{"formula": "TlPbTmCl6", "sg": "P-31c", "xc": "r2SCAN+rVV10", "shortest Tm–Cl distance [Å]": 2.60, "shortest Pb–Cl distance [Å]": 2.88, "shortest Tl–Cl distance [Å]": 3.16}